At the HISS level, a (1 0 1)-oriented AuIn8 surface (space group I4/mmm, #139) (8.2 Å thin film) (remark: doubtful: it includes the strain energy of another functional's geometry) shows a surface energy of 0.37 J/m².

According to rMS-RPBEl, the (010) surface of Ag2HgGeS3Se (space group Cm) (7.9 Å film) (remark: doubtful: it includes the strain energy of another functional's geometry) has a surface energy of 0.07 J/m².